Computed values

At the HSE06 + transition-state theory with a kT/h prefactor level, an O vacancy near the interface of SiO2 on Si(001) (model 3) (5.7 Å into the amorphous SiO2 from interface 1, total charge 0, reaction: Si-Si + H2O → Si-OH + H-Si) (remark: one path at one site in one model; not checked against measurements) shows a log10 of the zero-point-corrected forward rate per second (at 125 °C) of -2.0, a log10 of the zero-point-corrected forward rate per second (at 400 °C) of 4.3, a log10 of the zero-point-corrected reverse rate per second (at 125 °C) of -26.4 and a log10 of the zero-point-corrected reverse rate per second (at 400 °C) of -10.1.
At the r²SCAN+rVV10 + transition-state theory with a kT/h prefactor level, a Si dangling bond (backed by two Si and one Ge, a centre of the Pb family) near the interface of Si$_{0.75}$Ge$_{0.25}$(001)/SiO$_2$ interface with Si$_{0.75}$Ge$_{0.25}$ pseudomorphically strained to Si (0.9 Å into the Si0.75Ge0.25 from interface 1, total charge 0, reaction: Si-H + H2S → Si-SH + H2) (remark: one path at one site in one model; the reactants have a lower arrangement; not checked against measurements) shows a log10 of the zero-point-corrected forward rate per second (at 125 °C) of -0.3 and a log10 of the zero-point-corrected forward rate per second (at 400 °C) of 5.3.
According to HISS + transition-state theory with a kT/h prefactor, a Ga dangling bond (backed by two As and one O) near the interface of Al2O3 on cation-terminated In0.5Ga0.5As(001) (0.5 Å into the In0.5Ga0.5As from interface 1, the upper cation-terminated (001) face of In0.5Ga0.5As against Al2O3, total charge 0, reaction: Ga-H + H′2 → Ga-H′ + HH′) (remark: one path at one site in one model; not checked against measurements) has a log10 of the zero-point-corrected forward rate per second (at 125 °C) of -5.1, a log10 of the zero-point-corrected forward rate per second (at 400 °C) of 2.5, a log10 of the zero-point-corrected reverse rate per second (at 125 °C) of -3.4 and a log10 of the zero-point-corrected reverse rate per second (at 400 °C) of 3.5.
At the HSE06 + transition-state theory with a kT/h prefactor level, a Si₂Ge-back-bonded Ge dangling bond near the interface of SiO$_2$ with strain-free Si$_{0.5}$Ge$_{0.5}$(001) (1.4 Å into the Si0.5Ge0.5 from interface 1, total charge +1, reaction: Ge-H + H in a bond of the channel → bare Ge + H2) (remark: one path at one site in one model; this method missed its lab check) shows a log10 of the zero-point-corrected forward rate per second (at 125 °C) of 4.3, a log10 of the zero-point-corrected forward rate per second (at 400 °C) of 8.0, a log10 of the zero-point-corrected reverse rate per second (at 125 °C) of 2.8 and a log10 of the zero-point-corrected reverse rate per second (at 400 °C) of 7.1.
At the HISS + transition-state theory with a kT/h prefactor level, a regular C-O bond near the interface of SiO$_2$ on 4H-SiC(1$\bar{1}$00) (0.4 Å into the amorphous SiO2 from interface 1, total charge 0, reaction: C-O + H2 → C-H + H-O) (remark: one path at one site in one model; may include a change elsewhere in the stack; not checked against measurements) shows a log10 of the zero-point-corrected forward rate per second (at 125 °C) of -22.6, a log10 of the zero-point-corrected forward rate per second (at 400 °C) of -7.9, a log10 of the zero-point-corrected reverse rate per second (at 125 °C) of -41.2 and a log10 of the zero-point-corrected reverse rate per second (at 400 °C) of -18.9.